Simulation summary

formula & case & functional & remark & bond cleavage energy at 0 K [eV] \\
\hline
gas-phase dissociation TiCl3(hmds) → TiCl2(hmds) + Cl & hmds: bis(trimethylsilyl)amido & r2SCAN-D4//ωB97X-D3(BJ) & not checked against measurements & 4.29 \\
gas-phase dissociation CrCpF → CrCp + F & - & CCSD(T)//ωB97X-D3(BJ) & not checked against measurements & 5.83 \\
gas-phase dissociation AlMe2(OCH2CF3) → AlMe2 + OCH2CF3 & - & CCSD(T)//ωB97X-D3(BJ) & not checked against measurements & 5.29 \\
gas-phase dissociation B(iPr)3 → B(iPr)2 + iPr & - & PBE0-D3(BJ)//ωB97X-D3(BJ) & not checked against measurements & 3.89 \\
the gas-phase dissociation Ti(NMe2)(OH)3 → Ti(OH)3 + NMe2 & - & CCSD(T)//ωB97X-D3(BJ) & not checked against measurements & 3.22 \\
gas-phase dissociation YH(tBu)2 → Y(tBu)2 + H & - & ωB97M-V//ωB97X-D3(BJ) & not checked against measurements & 3.18 \\
gas-phase dissociation Zr(NMe2)3(OSiH3) → Zr(NMe2)3 + SiH3O & - & r2SCAN-D4//ωB97X-D3(BJ) & not checked against measurements & 5.63 \\
the gas-phase dissociation GeMe2(NMe2) → GeMe(NMe2) + CH3 & - & CCSD(T)//ωB97X-D3(BJ) & not checked against measurements & 1.43 \\